First-principles data

Calculations on O8Pb2V3 [C2/m] with HSE06 yield a magnetic moment of 0.2 Bohr magnetons per atom.
With PBEsol, we obtain for AlPu [P4/mmm] a magnetic moment of 2.6 Bohr magnetons per atom.
With HSE06, we obtain for Al6CrHf [P4/mmm] (all spins aligned parallel) a magnetic moment of 0.3 Bohr magnetons per atom.
Calculations on O6Pb2RuTa [P4/mmm] with TM yield a magnetic moment of 0.1 Bohr magnetons per atom.
With PBEsol, we obtain for CrNi6W [Pmm2] (ε_[010] = +2%, uniaxial) a magnetic moment of 0.0 Bohr magnetons per atom.
Calculations on Fe2GaLa [P63/mmc] (ferromagnetic order) with r²SCAN yield a magnetic moment of 1.1 Bohr magnetons per atom.
With PBEsol+SOC, we obtain for Fe2NbSe9Sr3 [P-3m1] a magnetic moment of 0.4 Bohr magnetons per atom.
With PBEsol, we obtain for Ca2Co3Ge2P2Pd [C2] a magnetic moment of 0.2 Bohr magnetons per atom.
Calculations on NdHI2 [R3m] (on the lattice of LaHI2) with mTASK yield a magnetic moment of 0.8 Bohr magnetons per atom.
Calculations on Fe2Ir2Pd3 [R3m] (on the lattice of Fe2Co2Pd3) with PBEsol yield a magnetic moment of 0.7 Bohr magnetons per atom.
With PBEsol+SOC, we obtain for U2N2Te [I4/mmm] a magnetic moment of 0.7 Bohr magnetons per atom.
With HSE06, we obtain for Cu6Fe2S8Sn [P-4m2] (biaxially strained by -1.5% in the (001) plane) (remark: not the ground state) a magnetic moment of 0.5 Bohr magnetons per atom.
Calculations on GaMn2Ti [Fm-3m] (same cell size and shape as TiRu2Ga) with PBEsol (remark: doubtful) yield a magnetic moment of 0.7 Bohr magnetons per atom.
With PBEsol+SOC, we obtain for AlB2-type chromium diboride (biaxially strained by +3% in the (0001) plane) a magnetic moment of 0.1 Bohr magnetons per atom.
With PBEsol, we obtain for Fe3Mn [Pmma] (ε_[100] = +4.5%, uniaxial) a magnetic moment of 1.8 Bohr magnetons per atom.
Calculations on CoFeNi10Pd4 [C2/m] with HSE06 yield a magnetic moment of 0.9 Bohr magnetons per atom.
With HSE06, we obtain for Al8Fe9In4 [P1] (biaxially strained by +0.75% in the (100) plane) a magnetic moment of 1.0 Bohr magnetons per atom.
With HISS, we obtain for Fe2RhCo2NiGa2 [P-4m2] a magnetic moment of 1.4 Bohr magnetons per atom.
Calculations on Co2GaNi [P4/mmm] with r²SCAN yield a magnetic moment of 0.8 Bohr magnetons per atom.
Calculations on B4FeNi7 [Cmm2] with HSE12 yield a magnetic moment of 0.4 Bohr magnetons per atom.
Calculations on magnesium manganite (MgMn2O4) [R3m] with SCAN+rVV10 (remark: not the ground state) yield a magnetic moment of 1.1 Bohr magnetons per atom. As measured, MgMn2O4 (phase not stated) has a saturation moment per atom of 0.029 μB (4.2 K, approximate).
Calculations on Fe2In [P-3m1] with r²SCAN yield a magnetic moment of 1.7 Bohr magnetons per atom.
With PBEsol, we obtain for NiRhTaZn [I-4m2] (same cell size and shape as TaRhPtZn) a magnetic moment of 0.0 Bohr magnetons per atom.
With PBEsol, we obtain for Co3Ni [R-3m] (biaxially strained by +3% in the (0001) plane) a magnetic moment of 1.4 Bohr magnetons per atom.
With PBEsol, we obtain for GdNi2P2 [I4/mmm] (ε_[100] = -1.6%, uniaxial) a magnetic moment of 1.4 Bohr magnetons per atom.
Calculations on Co7W [Fm-3m] (biaxially strained by +2% in the (001) plane) with v2-sregTM yield a magnetic moment of 1.0 Bohr magnetons per atom.
Calculations on AgCo [R-3m] (pressure: 6 GPa) with HSE06 yield a magnetic moment of 1.0 Bohr magnetons per atom.
With HSE06, we obtain for Br2CuFeI2 [P1] (biaxially strained by +1% in the (010) plane) a magnetic moment of 0.0 Bohr magnetons per atom.
With HSE12, we obtain for Ag4Co [Ibam] a magnetic moment of 0.4 Bohr magnetons per atom.
With PBEsol, we obtain for NiPt2Zn [I4/mmm] (ferromagnetic order) a magnetic moment of 0.2 Bohr magnetons per atom.
Calculations on CsF6KRh [P3m1] with PBEsol yield a magnetic moment of 0.1 Bohr magnetons per atom.
With rev-vdW-DF2, we obtain for Ca2MnI6 [P-31m] (at 1 GPa) a magnetic moment of 0.6 Bohr magnetons per atom.